Simulation summary

* LaYMo2N6 (Pm, No. 6): r2SCAN (remark: doubtful: the cell and its end members may not have kept one structure) enthalpy of mixing ΔH_mix from the P21/m end members YMoN3 and LaMoN3 18.12 meV atom⁻¹